MnSiTe3 (R-3) by r²SCAN+rVV10 -> net magnetic moment μ 0.8 μB per atom